First-principles data

We ran DFT (r2SCAN) on Pd on Ru's site at the antiphase boundary on (110) in RuAl (Pm-3m) (with a shift of 1/2[1-11], after sliding sideways from the ideal structure) and found that its nearest-neighbor distance of Pd on the site nearest the fault plane is 2.581 angstrom, its d_NN(Pd) far from the fault is 2.632 angstrom and its ΔV_rel at a site remote from the fault plane is 1.0 Å^3.
When Pd_Co at a basal <a>-type edge dislocation in hexagonal Co (P6₃/mmc) (Burgers vector 1/3⟨11-20⟩, line along ⟨1-100⟩, glide plane (0001), one defect per 8.7 Å of line) is calculated with RPBE, the d_NN(Pd) in the bulk is 2.56 angstrom, the Löwdin partial charge of Pd in bulk material is 0.00 e and the Hirshfeld magnetic moment of Pd in the bulk is 0.30 Bohr magnetons.
When substitutional Pd (Mo site) at the 1/2⟨111⟩ dislocation of edge character in cubic Mo (Im-3m) (Burgers vector 1/2⟨111⟩, line along ⟨112⟩, glide plane (110), one defect per 7.7 Å of line) is calculated with DFT-PBEsol, the d_NN(Pd) in the bulk is 2.76 angstrom and the Löwdin partial charge of Pd in bulk material is 0.27 e.
When substitutional Pd on the Cu site at the 1/2⟨110⟩ 60° dislocation in cubic Cu (Fm-3m) (Burgers vector 1/2⟨110⟩, line along ⟨110⟩, glide plane (111), one defect per 7.6 Å of line) is calculated with DFT-PBEsol, the d_NN(Pd) in the bulk is 2.55 angstrom and the Löwdin partial charge of Pd in bulk material is -0.21 e.